{"formula": "Mo(OH)* → MoO* + H* on Mo(321)", "xc": "rev-vdW-DF2", "remark": "this method missed its lab check", "forward barrier E_a,fwd, referenced to the adsorbed reactant [eV]": 0.88}
{"formula": "HCOOH* decomposition to HCOO* + H* over Ru(0001) in the presence of coadsorbed ethylcyclopentadienyl (EtCp) at 1.3 nm⁻²", "case": "1.59 nm² of surface per periodic cell", "xc": "rev-vdW-DF2", "remark": "this method missed its lab check on clean surfaces' barriers", "forward barrier E_a,fwd, referenced to the adsorbed reactant [eV]": 0.15, "reverse activation energy relative to the separately adsorbed products [eV]": 1.35}
{"formula": "the reaction SiHF* → SiF* + H* on Rh(111)", "xc": "optB88-vdW//rev-vdW-DF2", "remark": "the same calculation in rev-vdW-DF2 missed its lab check; the saddle is mainly another motion than the bond's breaking", "forward barrier E_a,fwd, referenced to the adsorbed reactant [eV]": 0.02}
{"formula": "MoOI4* dissociation to MoOI3* + I* over the hexagonal MoSi2(10-11) surface with Si termination", "xc": "optB88-vdW//rev-vdW-DF2", "remark": "the same calculation in rev-vdW-DF2 missed its lab check; the saddle has no imaginary mode on a rigid slab; the saddle is mainly another motion than the bond's breaking; further bonds break past the saddle", "forward barrier E_a,fwd, referenced to the adsorbed reactant [eV]": 0.17, "E_TS relative to the gas-phase reactant [eV]": -3.65}
{"formula": "CHCCHC* → CCHC* + CH* on Ir(111)", "xc": "r²SCAN+rVV10//rev-vdW-DF2", "remark": "the same calculation in rev-vdW-DF2 missed its lab check; a much lower path may exist", "forward barrier E_a,fwd, referenced to the adsorbed reactant [eV]": 1.34}
{"formula": "decomposition of C2H6* into 2 CH3* over the Ru/Si-terminated (110) surface of RuSi in the CsCl structure", "xc": "r²SCAN+rVV10//rev-vdW-DF2", "remark": "the same calculation in rev-vdW-DF2 missed its lab check", "forward barrier E_a,fwd, referenced to the adsorbed reactant [eV]": 2.69, "E_TS relative to the gas-phase reactant [eV]": 2.39}
{"formula": "CH3F_ads → CH3_ads + F_ads on silicon-terminated NbSi2(10-12)", "xc": "optB88-vdW//rev-vdW-DF2", "remark": "the same calculation in rev-vdW-DF2 missed its lab check; a structure isn't fully relaxed", "forward barrier E_a,fwd, referenced to the adsorbed reactant [eV]": 0.73, "E_TS relative to the gas-phase reactant [eV]": 0.47}
{"formula": "the reaction Mo(NH)Br2* → MoNBr2* + H* on Mo/N-terminated β-Mo2N(001)", "xc": "r²SCAN+rVV10//rev-vdW-DF2", "remark": "the same calculation in rev-vdW-DF2 missed its lab check; a lower path, on which other bonds change too, may exist", "forward barrier E_a,fwd, referenced to the adsorbed reactant [eV]": 1.34}
{"formula": "loss of one H atom from adsorbed CH3CH2CH2C to the Al/Ni-terminated NiAl(110) surface, leaving CH3CH2CHC* and H*", "xc": "rev-vdW-DF2", "remark": "this method missed its lab check", "forward barrier E_a,fwd, referenced to the adsorbed reactant [eV]": 0.73}
{"formula": "reaction SiH* → H* + Si* on Si/Ti-terminated C54-TiSi2(131) (axes a < b < c)", "xc": "optB88-vdW//rev-vdW-DF2", "remark": "the same calculation in rev-vdW-DF2 missed its lab check", "forward barrier E_a,fwd, referenced to the adsorbed reactant [eV]": 0.22}
{"formula": "reaction Si2* → 2 Si* on Si-terminated PtSi(011) (axes b < a < c)", "xc": "optB88-vdW//rev-vdW-DF2", "remark": "the same calculation in rev-vdW-DF2 missed its lab check", "forward barrier E_a,fwd, referenced to the adsorbed reactant [eV]": 0.59}
{"formula": "loss of one H atom from adsorbed CH3C to the Al/Co-terminated CoAl(110) surface, leaving CH2C* and H*", "xc": "rev-vdW-DF2", "remark": "this method missed its lab check", "forward barrier E_a,fwd, referenced to the adsorbed reactant [eV]": 0.66}